Calculated properties

compound & system & theory & remark & bond-averaged H-O ICOHP for added H atoms with O coordination number 1 [eV] & average H–O ICOBI of added H atoms coordinated to 1 O \\
\hline
initially adsorbate-free monoclinic ZrO2(001) (restructured, HCl uptake of 5.6 molecules nm⁻²) & lateral cell area of 1.07 nm² & r2SCAN+rVV10 & a rebuilt layer, which a real surface needn't reach; from a provisional projection & -9.06 & 0.74 \\